Calculated properties

Task: estimate the r2SCAN result for Zr₆MnInBi in P6̄, no. 174.
Answer: E_f -0.25 eV per atom

Task: estimate the r2SCAN result for Ni4CuSe8 in F-43m.
Answer: E_f -0.32 eV per atom

Q: What does r2SCAN give for Ru6Al5P in Immm?
A: The E_f is -0.72 eV per atom.

Q: What does PBEsol give for Cd₂ZnHgSe₂Te₂ in Cm, no. 8?
A: The E_f is -0.36 eV per atom.